DFT results

| crystal | symmetry | theory | formation energy from the elements [eV atom⁻¹] |
|---|---|---|---|
| monoclinic Na₃Sc₇Zr₃S₁₅ | Cm, No. 8 | r²SCAN | -2.0 |
| orthorhombic Li₄AgI₅ | Pna2₁, No. 33 | r2SCAN+rVV10 | -1.1 |
| monoclinic NaCa₇Ni₁₅O₂₀(PO₆)(O₂)₇ | Pm, No. 6 | r2SCAN+U | -1.4 |
| monoclinic YCCl | C2/m, No. 12 | rev-vdW-DF2 | -1.4 |